First-principles data

formula & method & remark & activation energy Q for diffusion parallel to [001], incl. any defect formation [eV] & activation energy Q for diffusion parallel to [1-20], incl. any defect formation [eV] & activation energy difference relative to bulk diffusion, along the easiest direction [eV] & segregation-corrected activation energy difference, Qgb + E_seg − Q_bulk (easiest direction) [eV] \\
\hline
F diffusion along the Σ5 (210)[001] symmetric tilt grain boundary in fcc Al & PBEsol & the same calculation in r2SCAN missed its lab check & 0.30 & 0.43 & -0.33 & -0.98 \\